r2SCAN meta-GGA predicts that Pb substituting for Al (site 2 of 3) in TiCu6Al6 (C2/m) (1 in 12) has a substitution energy of 2.00 eV.

r²SCAN+D3(BJ)-ATM gives Ru on the Ta site (RuTa) in orthorhombic N3TaZr (Pnma, No. 62) (site fraction 1/8) (remark: doubtful: it includes the strain energy of another functional's geometry) a substitution energy of 5.43 eV.

DFT (PBEsol) predicts that Cu on the Pb site (CuPb) (next to 5 S and 1 Se) in triclinic Pb7S6Se2Sn (P-1, No. 2) (site fraction 1/14) has a substitution energy of 1.39 eV.

DFT (PBEsol) gives Ru on the In site (RuIn) in wurtzite InP (site fraction 1/24) a substitution energy of 1.63 eV.